- TaZrCN in R3m, no. 160: r²SCAN ΔHf -1.24 eV per atom
- UICl2 in Cmcm: r²SCAN+rVV10 magnitude of the Cl quadrupole coupling constant 9.73 MHz, highest nuclear quadrupole resonance frequency of chlorine 4.97 MHz
- hydroboracite (CaMgB6O8(OH)6·3H2O): r²SCAN bulk modulus divided by modulus of rigidity 1.67, longitudinal wave velocity 6.32 km/s, transverse elastic wave velocity vt 3.65 km/s, average elastic wave velocity vm 4.05 km/s, Debye temperature θD 591 K, minimum phonon thermal conductivity 1.8 W/(m K)
- NiTi2C in Cmcm, no. 63: r²SCAN occupation n_3d per Ti atom 2.8, Ti 3d-band center vs. EF (occupied states) -2.63 eV, occupation n_3d per Ni atom 8.8, Ni 3d-band center vs. EF (occupied states) -2.65 eV, occupation n_2p per C atom 3.4, C 2p-band center vs. EF (occupied states) -3.28 eV
- CoNa2P2O7 in P42/mnm, no. 136: HSE calculated energy gap 5.14 eV
- BaUO6PF in P21/c, no. 14: r²SCAN a-axis hole effective mass 3.8 m0, effective hole mass parallel to b 16 m0, effective hole mass along the ab-plane normal 32 m0
- Al2InTi9 in P4/mmm, no. 123: r²SCAN DOS at the Fermi level 0.91 per eV per atom
- BiSn2Au6 in C2/c, no. 15: r²SCAN nearest-neighbour Au–Sn distance 2.73 Å, nearest-neighbour Au–Bi distance 3.04 Å
- Ir3ErB2 in P6/mmm, no. 191: r²SCAN (remark: 4f levels left out) calculated energy gap 0.00 eV
- Co10WB3 in Fm-3m, no. 225: r²SCAN average Bader charge of W 0.83 e, average Bader charge of Co 0.06 e, average Bader charge of B -0.46 e
- PaTl2RbTe4 in P2/m, no. 10: r²SCAN+rVV10 [101]-direction electron mass 4.1 m0, electron effective mass along b 4.6 m0
- InPt2Mg in P4/mmm, no. 123: r²SCAN (remark: metallic, and in good metals electrons carry most of the heat) Wiedemann–Franz estimate of κe at T = 300 K 190 W/(m K), bulk modulus divided by modulus of rigidity 2.34, longitudinal wave velocity 4.29 km/s, transverse elastic wave velocity vt 2.24 km/s, average elastic wave velocity vm 2.50 km/s, Debye temperature θD 292 K, minimum phonon thermal conductivity 0.75 W/(m K)
- ordered CaGa0.5Al3.5 in P4mm, no. 99: r²SCAN mean atomic volume 20.6 Å³ per atom
- Pd4Mg3Y2 in P-3m1, no. 164: r²SCAN DOS at the Fermi level 0.51 per eV per atom
- Mn8Si in Fmm2, no. 42: r²SCAN saturation magnetic polarisation Js 0.51 T, spin polarization of the density of states at the Fermi level -1 %
- La2AlSn2 in C2/m: r²SCAN real permittivity ε′ at 633 nm 4.5, ε2 at 633 nm 20
- MgPd4Pt3 in C2/m: r²SCAN resistivity–mean free path product along the worst axis 12.9 ×10⁻¹⁶ Ω m²
- Sn3InBa in Cmcm, no. 63: r²SCAN average interband ε₂ between 800 and 2500 nm 18
- MnNiAl2 in P4/mmm: r²SCAN CIE L* 72, CIELAB a* 2, CIELAB b* (+ yellow, − blue) -1, chroma in the CIE L*a*b* colour space 2
- LaCrO3 in R-3c: r²SCAN+U principal EFG component Vzz at the La site 8.42 ×10²¹ V/m², EFG asymmetry parameter η at the La site 0.00, magnitude of the La quadrupole coupling constant 41.9 MHz, highest nuclear quadrupole resonance frequency of lanthanum 8.99 MHz, principal EFG component Vzz at the Cr site 0.38 ×10²¹ V/m², EFG asymmetry parameter η at the Cr site 0.00
- RhMgGd2O6 in P21/c, no. 14: r²SCAN magnitude of the Mg quadrupole coupling constant 2.83 MHz, highest nuclear quadrupole resonance frequency of magnesium 0.837 MHz, principal EFG component Vzz at the Rh site -16.1 ×10²¹ V/m², EFG asymmetry parameter η at the Rh site 0.20
- HfInAgS3 in Cmcm, no. 63: HSE calculated energy gap 1.34 eV
- Ag4SiO4 in P42/n, no. 86: r²SCAN elastic constant C11 97.8 GPa, elastic constant C12 85.9 GPa, elastic constant C13 64.8 GPa, elastic constant C33 66.1 GPa, elastic constant C44 14.9 GPa, elastic constant C66 22.8 GPa
- GaInPd2Ca in P4/nmm, no. 129: r²SCAN occupation n_4s per Ga atom 1.3, Ga 4s-band center vs. EF (occupied states) -6.67 eV, occupation n_4p per Ga atom 2.4, Ga 4p-band center vs. EF (occupied states) -2.80 eV
- Ti4AlS8 in F-43m, no. 216: r²SCAN occupation n_3p per Al atom 1.5, occupation n_3d per Ti atom 2.7, Ti 3d-band center vs. EF (occupied states) -3.14 eV, occupation n_3p per S atom 4.7, S 3p-band center vs. EF (occupied states) -3.80 eV
- C6H7NO3S in P21/c, no. 14: r²SCAN+rVV10 occupation n_2p per C atom 2.9, carbon 2p band centre (filled states only, valence band top at zero) -4.22 eV, occupation n_1s per H atom 0.6, hydrogen 1s band centre (filled states only, valence band top at zero) -6.09 eV, occupation n_2p per O atom 4.9, oxygen 2p band centre (filled states only, valence band top at zero) -2.64 eV
- MgMnPt2 in I4/mmm: r²SCAN unscreened free-carrier plasma energy ħω_p 4.39 eV, lowest bare plasma energy over all polarisations 3.98 eV, lowest plasmon excitation energy 16.12 eV, −Re(ε)/Im(ε) at a wavelength of 633 nm 0.23, solar energy absorption of an opaque layer 36 %, VLT (10 nm film) 20 %
- Li2Cu2O9S2 in P42, no. 77: r²SCAN slope of Eg versus pressure 0.9 meV/GPa, calculated volume deformation potential of the band gap aV -0.03 eV, calculated dE_g^dir/d ln V -0.09 eV, log-log slope of magnetic moment versus volume 0.01, bulk modulus of elasticity 36.9 GPa
- BiIrS in Pca21: r²SCAN nearest-neighbour Ir–S distance 2.42 Å, nearest-neighbour Bi–S distance 2.62 Å
- AlAu2 in Pnma, no. 62: r²SCAN average Bader charge of Au -0.99 e, average Bader charge of Al 1.97 e
- VTa3Se8 in R-3m, no. 166: r²SCAN+rVV10 Ta-5d N(EF) per eV per Ta atom 0.63, V-3d N(EF) per eV per V atom 0.89, Se-4p N(EF) per eV per Se atom 0.15
- Na6GeI8 in Fm-3m, no. 225: r²SCAN+rVV10 shifted to the HSE06 gap energy at which direct absorption first reaches 10 per micrometre 3.87 eV, 589 nm absorption coefficient due to k-conserving transitions 0.00 per μm, theoretical maximum power conversion efficiency of a 0.5 μm thick solar cell from direct absorption 0.3 %